DFT results

Task: estimate the r2SCAN on r2SCAN+rVV10 geometries result for a freestanding anatase (I41/amd) TiO2 (101) slab with 6 cation layers (2×1 lateral cell (39 Å²), no adsorbates, 1 substitutional Y at Ti sites and 1 H_i, dopants in cation layer 1 from the surface) (remark: not checked against measurements).
Answer: solution energy (taking up bixbyite Y2O3 and H2O and giving off rutile TiO2) -0.063 eV per Y and doping-induced change in the vacuum level difference (dopant-side surface minus opposite surface) -1.49 eV

Q: What does LDA on r2SCAN+rVV10 geometries give for an m-Hf0.5Zr0.5O2 (111) slab in vacuum (P21/c, 6 cation layers) (Hf and Zr in alternate planes, bare, 2 Y on Hf sites and 1 O vacancy per 49 Å² cell, dopants in the second cation layer) (remark: not checked against measurements)?
A: The dopant solution energy (bixbyite Y2O3 consumed, monoclinic HfO2 formed) is 0.097 eV per Y and the doping-induced change in the vacuum level difference (dopant-side surface minus opposite surface) is -0.72 eV.